| crystal | case | functional | N 2p component of the MO emptied upon vertical ionization [%] | P 3p component of the MO emptied upon vertical ionization [%] | C 2p component of the MO emptied upon vertical ionization [%] | P 3s component of the MO emptied upon vertical ionization [%] | H 1s component of the MO emptied upon vertical ionization [%] | root-mean-square (RMS) radius of the orbital from which the electron is removed in vertical ionization [Å] |
|---|---|---|---|---|---|---|---|---|
| gaseous P(NEt2)2(OH) | name: bis(diethylamino)(hydroxy)phosphine | ωB97M-V//ωB97X-D3(BJ) | 53 | 17 | 9 | 8 | 5 | 1.9 |